When the decomposition of the OH adsorbate to H and O adatoms on mixed Co/Si-terminated CoSi(100) is calculated with RPBE//rev-vdW-DF2, the intrinsic activation energy of the surface step, from the adsorbed reactant is 1.21 eV.
When the electron-induced loss of a singly charged chlorine cation from gas-phase TaClBr₃ leaving neutral TaBr₃ and 2 free electrons is calculated with CCSD(T)//ωB97X-D3(BJ) (remark: not checked against measurements; a ground state's spin is unsure), the E_th (thermochemical, 0 K) is 17.33 eV.
We ran r2SCAN on a Ga atom (bonded to 5 O; to 4 O without the defect; 2.51 Å from the defect) at interstitial H (charge -1; as a hydroxyl; nearest metals Zn at 2.5 Å, Ga at 2.5 Å, In at 2.7 Å, In at 2.8 Å and Ga at 3.0 Å) in a-InGaZnO (In:Ga:Zn = 3:2:1) (remark: such values missed their lab check; a learned potential made the glass; metals trap two of the electrons, and in HSE06 such forms are almost never as stable as charge +1) and found that its C_Q(⁷¹Ga) is -17.3 MHz and its EFG asymmetry parameter η is 0.34.
When an O atom (bonded to 1 In, 1 Ga and 2 Zn; 3.26 Å from the defect) at an O vacancy (charge +2; the missing O was bonded to 3 In; nearest metals In at 2.3 Å, In at 2.4 Å, In at 3.0 Å, Ga at 3.5 Å and In at 3.6 Å) in InGaZnO₄ (amorphous, low density, 5.53 g/cm³) is calculated with r2SCAN (remark: not checked against measurements; a learned potential made the glass; includes a lasting rearrangement of the glass; without the cell's charged background, about 0.2 eV higher per unit of positive charge; with the core hole its sign may differ), the O 1s binding energy shift without final-state effects, relative to the O average in the defect-free film is 0.68 eV and the change in the atom's initial-state O 1s binding energy on introducing the defect is 0.09 eV.
We ran rev-vdW-DF2//r2SCAN+rVV10 on the reaction AsH3(g) → AsH2* + H* (dissociative adsorption) at the two atoms of one dimer (bare Si and bare Si) on clean Si(001)-(2×1) with one subsurface P atom just below the reaction site (cell cross-section 2.36 nm² parallel to the surface) (remark: r2SCAN+rVV10 missed its lab check on barriers; a lower path may exist) and found that its ΔE_TS with reactants at infinite separation as reference is -0.26 eV and its ΔE‡_rev is 2.04 eV.
When the gas-phase ion-pair formation e⁻ + CH3OO → O2⁻ + CH3⁺ + e⁻ (parent molecule: methylperoxyl radical) is calculated with B2GP-PLYP-D3(BJ)//ωB97X-D3(BJ) (remark: not checked against measurements), the E_th (thermochemical, 0 K) is 10.59 eV.
We ran CCSD(T)//ωB97X-D3(BJ) on the gas-phase dissociative electron attachment e⁻ + GaOI → GaI⁻ + O (remark: not checked against measurements) and found that its E_th (thermochemical, 0 K) is 2.84 eV.
We ran r2SCAN+rVV10//rev-vdW-DF2 on the reaction IrCl(CO)3* + BH2* → Ir(CO)3* + BH2Cl* on Ir(111) (remark: the same calculation in rev-vdW-DF2 missed its lab check; only an estimate, as no saddle converged; further bonds break past the saddle) and found that its reaction barrier referenced to the separately adsorbed reactants is 0.62 eV.
When CH₃Cl(a) → CH₃(a) + Cl(a) on the Si-terminated (112) face of the tetragonal polymorph of WSi₂ is calculated with harmonic transition-state theory on optB88-vdW//rev-vdW-DF2 (remark: the same calculation in rev-vdW-DF2 missed its lab check on barriers), the log10 k_f(200 °C) in s⁻¹ is 6.3, the log10 k_f(300 °C) in s⁻¹ is 7.2, the log10 k_f(400 °C) in s⁻¹ is 7.9, the 300 °C reverse rate constant per site at unit coverages, log10(k/s⁻¹) is -13.6 and the common logarithm of the reaction probability per molecule striking the surface from the gas at 300 °C is -4.0.
We ran r2SCAN on Ta (Im-3m) (under a constant hydrostatic pressure of 8 GPa, in shear on (112) along [-1-11], other stresses relaxed, stress and strain counted from the hydrostatic state) (remark: not checked against measurements; in r2SCAN an instability sets in before the peak) and found that its τ_ideal (true shear stress, first peak) is 7.06 GPa and its critical engineering shear strain at the stress peak is 19.5 %.
When the reaction Ti(N(CH3)2)4* → Ti(N(CH3)2)3* + N(CH3)2* on Al-terminated γ-TiAl(110) is calculated with rev-vdW-DF2, the length of the breaking Ti-N bond in the transition state is 2.98 angstrom, the ν‡ (magnitude of the imaginary frequency, fixed slab) is 25 cm-1, the net charge on the adsorbate at the saddle point (Bader partitioning) is -0.93 e and the ZPE correction to E_a,fwd is -0.01 eV.
When the reaction Al(dmap)* → Al* + dmap* on Al-terminated θ-CuAl2(001) (dmap: 1-dimethylamino-2-propoxide) is calculated with harmonic transition-state theory on r2SCAN+rVV10//rev-vdW-DF2 (remark: the same calculation in rev-vdW-DF2 missed its lab check on barriers; DFT didn't follow the whole path), the log10 k_f(200 °C) in s⁻¹ is 1.2, the log10 k_f(300 °C) in s⁻¹ is 3.2, the log10 k_f(400 °C) in s⁻¹ is 4.6 and the 300 °C reverse rate constant per site at unit coverages, log10(k/s⁻¹) is 0.5.
When Li substituting for Ga in gallium nitride (charge 0, Cs but nearly C3v symmetry, local vibrational mode: the 3rd highest of 5, mostly of atoms other than the defect's Li, in a phonon gap) is calculated with RPBE at r2SCAN's lattice (remark: its lab check passed, but had no case like this), the harmonic vibrational frequency is 452 cm-1.
When an O atom (in C2H3O2; bonded to C; accepting an H bond from N) of reacted acetic acid (split into C2H3O2 (on Hf) and H (on N)) on aminated monoclinic HfO₂(001) with 3.8 × 10¹⁴ cm⁻² bridging NH₂ and 3.8 × 10¹⁴ cm⁻² bridging OH (coverage 0.95 × 10¹⁴ cm⁻²) is calculated with r2SCAN ΔSCF on r2SCAN+rVV10 geometries (remark: not checked against measurements; the surface is metastable, as it has a lower form; other products may be lower), the O 1s binding energy minus that of O bonded to C in gaseous AcOH is -2.00 eV, the O 1s BE shift, initial-state part (reference: O bonded to C in gas-phase AcOH) is -0.38 eV and the core-hole screening part of the O 1s CLS relative to O bonded to C in an isolated AcOH molecule is -1.62 eV.
We ran ωB97M-V//r2SCAN+rVV10 on the reaction Zn* + 2 F* + HBr(g) → Zn vacancy + ZnFBr(g) + HF(g) at a top Zn atom (originally bonded to 4 F and 1 O) on fluorinated wz-ZnO(10-10), 11.9 F nm⁻² (simulation cell with a 1.34 nm² cross-section parallel to the surface) (remark: r2SCAN+rVV10 missed its lab check on which materials etch; the surface is metastable, as it has a lower form) and found that its overall reaction energy per removed atom is 1.81 eV.
When a Fe interstitial in indium arsenide is calculated with r2SCAN+rVV10 with HSE06 band edges (remark: a lower state may be missing; a further charge may be stable; this method missed its lab check), the highest stable charge q is 2 e and the lowest charge state that is stable is 0.00 e.
When Cd substituting for Si in quartz (silica) (P3₂21) (lowest-energy configuration for each charge state) is calculated with DD-r2SCAN (remark: a doubtful state; not checked against measurements), the (-/0) defect level above the top of the valence band is 4.17 eV.
When the gas-phase dissociative electron attachment e⁻ + TiCpCl → TiCp⁻ + Cl is calculated with ωB97M-V//ωB97X-D3(BJ) (remark: not checked against measurements; a ground state's spin is unsure), the E_th (thermochemical, 0 K) is 5.00 eV.
When the reaction Al(N(CH3)2)* + H* → Al* + HN(CH3)2* on Al-terminated RuAl(100) is calculated with optB88-vdW//rev-vdW-DF2 (remark: the same calculation in rev-vdW-DF2 missed its lab check), the reaction barrier referenced to the separately adsorbed reactants is 1.86 eV.
We ran LAK on Cu₂Te₂Tl (I4/mmm) (cell and coordinates from the r²SCAN meta-GGA) and found that its ρ₀λ product along a (constant mean free path approximation) is 18.7 ×10⁻¹⁶ Ω m², its ρλ along the c axis at constant λ is 109 ×10⁻¹⁶ Ω m² and its ρ·λ (constant-MFP model, with ρ taken as 3/Tr σ) is 25.8 ×10⁻¹⁶ Ω m².
We ran ωB97M-V//ωB97X-D3(BJ) on the dissociative attachment of a free electron to CoI(CO) (gas phase, products Co(CO)⁻ and I) (remark: not checked against measurements; unsure, as CCSD(T) disagrees; spin-contaminated) and found that its E_th (thermochemical, 0 K) is 2.86 eV.
We ran HSE06 on near-interfacial H_i defect in an a-HfO₂/a-In₂O₃ stack (within amorphous HfO₂, 5.4 Å off interface 2, attached to 1 O in charge state q = +1, to 2 Hf in charge state q = -1) (remark: one site in one model; one charge is only metastable; this method missed its lab check; includes rebonding) and found that its E − E_V of amorphous In₂O₃ for the vertical 0 → +1 transition is 0.59 eV, its ionic relaxation energy in charge state +1 after a vertical transition from charge state 0 is 4.99 eV and its configuration coordinate displacement ΔQ for the +1/0 transition is 21.4 amu^½ Å.
When one potassium atom on an unsupported 1T-HfSe₂ monolayer with two selenium vacancies, one on each side, at the closest possible distance is calculated with HSE06+rVV10 on r2SCAN+rVV10 geometries (remark: not checked against measurements; the empty opening is metastable), the out-of-plane migration barrier through the layer from the landing site is 2.32 eV.
When antisite Si on the Hf sublattice in zircon-type hafnium silicate (charge -1, spin 1/2, about C1 symmetry, nucleus: O with 1 Si at 1.60 Å and 1 Hf at 2.15 Å, 2.41 Å from the atom with the most spin) is calculated with DD-PBE0 on HSE06 geometries, the ¹⁷O Fermi contact term is -93.0 MHz, the axial component of the ¹⁷O hyperfine tensor, (A∥ − A_iso)/2 is -7.92 MHz, the ¹⁷O NQCC is 2.72 MHz and the net unpaired spin inside the atomic Voronoi polyhedron is 0.065 electrons.
We ran PBEsol + transition-state theory with r2SCAN vibrations on the Si adatom on Si-terminated ThSi2-type LaSi2(101) (top atoms shifted to the lowest form found in the cut's own cell) (remark: the same calculation in r2SCAN missed its lab check on pure metals' adatoms; a lower path may exist) and found that its base-10 logarithm of the defect diffusion coefficient (cm²/s) across [010] at 300 °C is -9.1, its decimal logarithm of the thickness-weighted surface mass diffusivity δD in cm³/s at 100 °C, across [010], in the stoichiometric crystal is -26.0, its decimal logarithm of the thickness-weighted surface mass diffusivity δD in cm³/s at 300 °C, across [010], in the stoichiometric crystal is -20.0 and its decimal logarithm of the thickness-weighted surface mass diffusivity δD in cm³/s at 400 °C, across [010], in the stoichiometric crystal is -18.4.
When Pb on Si's site in β-Si3N4 (P63/m) (net spin 0 μB at charge 0 and 1 μB at charge -1) is calculated with HISS (remark: one charge is never the lowest (negative U); this method missed its lab check), the (-/0) defect level above the top of the valence band is 4.66 eV and the (-/0) defect level below the bottom of the conduction band is 1.96 eV.
When the gas-phase addition OsO4 + Si2H6 → OsO2(SiH3O)2 is calculated with r2SCAN-D4//ωB97X-D3(BJ) (remark: not checked against measurements), the ΔH‡ (298 K, singlet path, vs. separated reactants) is 59.1 kJ/mol.
When atomic Cl adsorbed on clean Rh(111) (coverage of 1.01 × 10¹⁴ cm⁻²) is calculated with RPBE, the shortest Cl(adsorbate)-Rh(surface) bond length is 2.46 angstrom.
We ran RPBE//rev-vdW-DF2 on CCC(a) → C2(a) + C(a), NiSi(111), Ni/Si termination (remark: not checked against measurements; the surface itself rearranges) and found that its reaction energy with each species adsorbed separately is 0.14 eV.
We ran RPBE//r2SCAN+rVV10 on the reaction N-H* + InMe3 → N-InMe2* + CH4 (first ligand exchange) on Si(100)-(2×1), with one NH2 and one H on each dimer, and every NH2 on the same side of the row (1.18 nm² cell) (remark: r2SCAN+rVV10 missed its lab check on barriers) and found that its transition-state energy relative to the adsorbed state is 0.92 eV, its ΔE_TS with reactants at infinite separation as reference is 0.93 eV and its E_a,rev (from adsorbed products) is 1.69 eV.
When an In atom (bonded to 7 O; to 6 O without the defect; 2.63 Å from the defect) at interstitial H (charge -1; as a hydroxyl; nearest metals Ga at 2.5 Å, Ga at 2.6 Å, Ga at 2.6 Å, Ga at 2.6 Å and In at 2.6 Å) in a-InGaZnO (In:Ga:Zn = 1:2:1) is calculated with LAK on r2SCAN geometries (remark: such values missed their lab check, which had only other elements; a learned potential made the glass; metals trap two of the electrons, and in HSE06 such forms are almost never as stable as charge +1), the ¹¹⁵In quadrupole coupling C_Q (eQV_zz/h) is 238 MHz.
When wurtzite AlN co-doped with In (4.17% of cation sites) and Gd (4.17% of cation sites) (fully relaxed, single Al₄₄In₂Gd₂N₄₈ SQS) is calculated with LDA (remark: the same calculation in r2SCAN+rVV10 missed its lab check), the k_t^2 is 8.1 %.